Within r2SCAN, from the optical spectrum, ordered Mg<sub>0.75</sub>Zn<sub>0.25</sub> (Cmcm) is found to have an intraband plasma frequency of 6.25 eV.
Within DFT-PBEsol, CaNiCuP<sub>2</sub> (I-4m2) is found to have a resistivity of a square wire of width 8 nm at 300 K of 30.6 micro-ohm cm.
Within r2SCAN, for one domain at 0 K, Li<sub>2</sub>BaSiS<sub>4</sub> (I-42m) is found to have an absolute c-axis piezoelectric strain coefficient d<sub>33</sub> of 0.0 pC/N.
Within anisotropic Eliashberg theory in r2SCAN, B2 LiTl is found to have a Tc within anisotropic Migdal-Eliashberg theory at the r2SCAN level of 3.0 K.
(HF)<sub>4</sub>(ClF) (I4) was studied in r2SCAN+D4, where its crystal density equals 1.58 g/cm^3 and its decomposition energy ΔE<sub>d</sub> (compound minus competing phases) equals 82 meV atom⁻¹.
Within r2SCAN, of the electrons alone, at long wavelengths, SrLa<sub>2</sub>Ga<sub>2</sub>O<sub>7</sub> (I4/mmm) is found to have a real part of the refractive index of 2.076 and a birefringence Δn of 0.020.
Within r2SCAN+rVV10, Pt<sub>2</sub>SbTe<sub>2</sub> (P6<sub>3</sub>/mmc) is found to have a formation energy per atom of -0.41 eV per atom.
Within a calculation of effective masses (r2SCAN on HSE06's structure, without spin-orbit coupling), Cd<sub>2</sub>TiO<sub>4</sub> (Pbam) is found to have a hole effective mass in the lightest direction of 0.73 mₑ, a largest principal effective mass of holes of 2.17 mₑ, a separation ΔE between the top valence band and the next lower band at the hole band edge of 0.26 eV, a smallest vertical gap to the next band up among states near the conduction band edge of 0.66 eV and a minimum splitting between the top two valence bands near the VBM of 0.15 eV.